Bi3GaO in Pm-3m | DFT (LDA) | N(E) within ~0.2 eV of E_F: 0.837 states/eV per atom
Be3HgTe4 in P-43m | SCAN+rVV10 | volume: 25 Å3/atom
Hg4PbSe2Te3 in C2/m | PET-MAD-S 1.6 (machine-learned potential) | volume: 28 Å3/atom
AuInMg2 in P4/mmm | DFT-PBEsol | bulk modulus: 67 GPa
CsI6RbZn2 in Cm | DFT-HSE06 | formation energy from the elements: -1.2 eV/atom
Cs3F2I in P-3m1 | DFT-PBEsol | volume: 34 Å3/atom
CrW3 in Cmmm | SevenNet-l3i5 (machine-learned potential) | G_H: 79.29 GPa | E_Hill: 220.2 GPa | Poisson's ratio (Hill): 0.389 | polycrystalline P-wave velocity: 5.139 km/s | polycrystalline shear wave velocity: 2.194 km/s | Debye temperature Θ_D from the average sound velocity: 298.0 K
SSe2Sn4Te in Cmmm, with the lattice vectors of Pb4SSe2Te | DFT (LDA) | calculated energy band gap: 0.0 eV
Au2LaP2Sr in P-3m1 | DFT-PBEsol | volume: 22 Å3/atom
SZr2 in P63/mmc, ε = +1.5% along [0001], all other strain components zero | DFT-r2SCAN | lowest zone-center optical phonon frequency (negative if imaginary): 83.55 cm-1
IrRhRuW in Pmmm, with the lattice vectors of WRuIrCo | AM05 | N(E) within ~0.2 eV of E_F: 0.445 states/eV per atom | ⟨v_F⟩: 5.960 10⁵ m/s
BaAuIn5 in P4/mmm | DFT-r2SCAN | N(E) within ~0.2 eV of E_F: 0.443 states/eV per atom